Calculated properties

With phonons alone in r2SCAN, at 300 K, we obtain for antifluorite diiridium phosphide a r2SCAN electron mean free path at 300 K of 24.4 nm.
With phonons alone in r2SCAN, at 300 K, we obtain for calcium iridium arsenide (CaIrAs) (P2₁3) a r2SCAN electron mean free path at 300 K of 8.7 nm.